Simulation summary

Formula  Space group  Functional  Bulk elastic modulus [GPa]
RbTaO2F2  P4/mmm  r²SCAN+rVV10  98
titanium tungsten boride (TiWB2)  Amm2  r²SCAN  295
Rb2NaAu3Bi2  R-3m  r²SCAN+rVV10  24
gadolinium palladium phosphide (GdPdP)  P63/mmc  r²SCAN  120
Ta3B  Cmcm  r²SCAN  236
Pr-Au-In compound Pr3Au5In  P63/mcm  r²SCAN  83
Ni-Au-Sn-Bi compound NiAuSnBi  P3m1  r²SCAN  95
FeTiSbO6  P42nm  r²SCAN+U  215
Rh2UO6  P-31m  r²SCAN+U  225
TaON (tantalum oxynitride)  Pnma  r²SCAN  316
cesium palladium oxide (CsPdO2)  Cmcm  r²SCAN  31
tetragonal VIr  -  r²SCAN  275
ScCrB3  Cmcm  r²SCAN  180
Y-Ni-Zn compound YNiZn4  P-6m2  r²SCAN  105
LiZnPS4 (lithium zinc thiophosphate)  I-4  GGA-PBE  30
lithium calcium oxide (Li4CaO3)  R-3m  r²SCAN  94
Sc-Zr-Bi compound ScZrBi  I4/mmm  r²SCAN  80
Re-Mn compound ReMn3  Pm-3n  GGA-PBE  203
BeB2O4  C2/c  r²SCAN+rVV10  59
Gd-Cu-Al compound GdCu3Al2  Cmmm  r²SCAN  112
CaTi2O4  Cmcm  r²SCAN  195
YCuS2  Pnma  r²SCAN+rVV10  80
CaCN2  R-3m  r²SCAN  75
Bi25O24Cl27  Cm  r²SCAN+rVV10  23
CsCl-type CaTl  -  r²SCAN  37
Ni4GaAs  Pmn21  r²SCAN  174
strontium osmium arsenide (SrOs2As2)  I4/mmm  r²SCAN+rVV10  92
Eu-Zn compound EuZn5  P6/mmm  r²SCAN  72
CeIr3B2  P6/mmm  GGA-PBE  244
BaZr(BO3)2  P63/m  r²SCAN+rVV10  104
Lu-Ni compound LuNi2  Imma  r²SCAN  104
L12 NbRu3  Pm-3m  r²SCAN  288